Calculated properties

OsCoSb4 (space group P2/m) / DFT-LDA / lowest optical-branch frequency at the BZ center (negative for an imaginary mode) 97.28 cm-1
tetragonal rutile vanadium dioxide, (100) surface, 4.5 Å film / r²SCAN / nearest-neighbor distance averaged over all atoms 1.797 Å / film thickness measured between the outermost atomic centers 4.142 Å / smallest interatomic separation 1.793 Å
VNbO4 (space group I41md), (110) surface, 4.7 Å film / r²SCAN / specific surface energy 1.08 J/m²
AlCu (space group R-3m), (10-10) surface, 5.6 Å film / GGA-PBEsol / nearest-neighbor distance averaged over all atoms 2.488 Å / film thickness measured between the outermost atomic centers 4.754 Å / smallest interatomic separation 2.439 Å
In2AlP2As (space group Imm2), (100) surface, 6.2 Å film / r²SCAN / ionization potential (IP) 5.57 eV
HfWO5 (space group Pm) / HSE06@PBE / calculated bandgap 2.32 eV
BiSb (space group R3m), (11-20) surface, 11.0 Å film / PBE+D3(BJ) / CBM depth below vacuum 4.25 eV
Nb3Ir (space group Pm-3n), neutral C interstitial, 32-atom cell / r²SCAN / density of states N(E) averaged over approximately EF ± 0.4 eV 0.715 states/eV per atom
HfZrTa2Te8 (space group P2/m) / DFT-LDA / density of states N(E) averaged over approximately EF ± 0.4 eV 0.481 states/eV per atom
LaSbTe (space group P4/nmm), (001) surface, 9.4 Å film / optB88-vdW (remark: doubtful) / density of states N(E) averaged over approximately EF ± 0.2 eV 0.153 states/eV per atom
alpha-titanium tribromide, sheet, 2 layers / PBE+D3(BJ) / E_vac − EF 4.96 eV
ZrNiSi2 (space group Pmn21), (100) surface, 3.9 Å film / DFT-LDA (remark: doubtful: it includes the strain energy of another functional's geometry) / specific surface energy 1.94 J/m²